First-principles data

r2SCAN+rVV10 gives monoclinic germanium arsenide (remark: doubtful: it includes the strain energy of another functional's geometry) a formation energy of -0.05 eV/atom.

r²SCAN gives Sr2OIBr in Ima2 a theoretical band gap of 4.09 eV.

r²SCAN gives Na2CaSnSTe3 in Cm (+2% biaxial strain in the (100) plane) (remark: doubtful: two programs disagree under PBEsol) a lattice constant a of 9.119 Å and a strain normal to the (100) plane of -2.023 %.

r²SCAN gives CuSi2P3 in Imm2 (at 9 GPa) a lattice constant a of 3.597 Å, a lattice constant b of 10.77 Å, a lattice constant c of 5.128 Å, a density of 3.554 g/cm³, a mean distance to the nearest neighbour of 2.184 Å and a shortest distance from Cu to its first shell of neighbours of 2.199 Å.

PET-OMat-S (machine-learned potential) gives AgSn3 in P4/mmm a lowest optical phonon at the zone centre (negative if imaginary) of 28.07 cm⁻¹.

GGA-PBEsol gives CsLiTe in P-6m2 a mean electron effective mass of 0.28 m_e.

r²SCAN predicts that TiMo5Si4 in P4/mmm has a theoretical band gap of 0.00 eV.

SOGGA gives RbTlO2 in R3m (remark: doubtful) a hole mass (harmonic mean over directions) of 1.722 m_e.

PET-OMAD-S (machine-learned potential) predicts that Zn2HgAsI3 in Pm ((010)-plane biaxial strain: +0.8%) has a volume of 33.8 Å³/atom.

r²SCAN gives BaAuSn in P6_3/mmc a theoretical band gap of 0.00 eV.

GGA-PBEsol gives EuAg2Si2 in I4/mmm a formation energy of -0.45 eV/atom.

PET-OMat-S (machine-learned potential) predicts that Ta2CrMn2Re in C2/m has a lowest optical phonon at the zone centre (negative if imaginary) of 94.33 cm⁻¹.

GGA-PBEsol gives ScAgGa in P-6m2 a volume of 17.8 Å³/atom.

r2SCAN+SOC gives WTaCu2 in P-6m2 a volume of 14.6 Å³/atom.

r²SCAN predicts that VGeAs in I4mm has a volume of 14.7 Å³/atom.

PBEsol+DMFT predicts that FeRh2In in P4/mmm (uniaxial strain ε = -4.5% along [100]) has a theoretical band gap of 0.00 eV.

r²SCAN gives KLi2AsS4 in I-42m a highest zone-centre vibration of the computed cell of 412.1 cm⁻¹.

HSE predicts that WPtCd in P4/nmm ((001)-plane biaxial strain: +3%) has a density of states within about 0.2 eV of the Fermi level of 0.449 states/eV per atom, an energy relative to the unstrained cell of 34.54 meV/atom and a mean in-plane stress, positive in tension of 9.626 GPa.

RS-DDH predicts that AlScN2 in C2/m ((100)-plane biaxial strain: -3%) has a theoretical smallest direct gap of 2.155 eV.

HSE predicts that chromium aluminum carbide in C2/m has a theoretical band gap of 0.00 eV. Experiment gives Cr2AlC (MAX phase) a band gap of 0 eV (metallic, no gap).

WC gives Sc2PBi in P6_3/mmc (at 0.5 GPa) a theoretical band gap of 0.00 eV.

HSE gives SrCaIr2Si2 in P4mm a formation energy of -0.86 eV/atom.

GGA-PBEsol predicts that MoSiC2 in P6_3mc has an elastic constant C33 of 453.3 GPa, an elastic constant C44 of 75.94 GPa, a Poisson's ratio (Hill average) of 0.301, a longitudinal speed of sound in a polycrystal of 8.216 km/s, a transverse speed of sound in a polycrystal of 4.387 km/s and an elastic Debye temperature of 646.8 K.

r2SCAN+rVV10 predicts that YSc3Al4Pb4 in Cm has a density of states within about 0.4 eV of the Fermi level of 0.410 states/eV per atom.